Q: What does hybrid DFT (HSE06) give for N on O's site next to interstitial H in cubic Y2O3 in Ia-3 (charge +1, spin 1/2, about C1 symmetry, nucleus: Y with 5 O at 2.19 to 2.29 Å, 1 H at 2.43 Å and 1 N at 2.44 Å, 2.44 Å from the atom with the most spin) (remark: this charge is never the stable one; the isotropic part lacks core polarization)?
A: The ⁸⁹Y isotropic hyperfine coupling constant is -19.1 MHz and the ⁸⁹Y uniaxial hyperfine constant (A∥ − a_iso)/2 is -7.88 MHz.